{"compound": "ordered AlP0.5As0.5(11-20) surface", "space_group": "R3m, #160", "system": "3.9 Å thick film", "method": "HSE06@PBE", "calculated minimum direct energy gap [eV]": 3.013}
{"compound": "Ge2BiSb3Te8", "space_group": "Pm, #6", "method": "HSE06@PBE", "remark": "doubtful: the step to a band edge, which was taken from another method's bands, may not hold here", "calculated minimum direct energy gap [eV]": 0.487}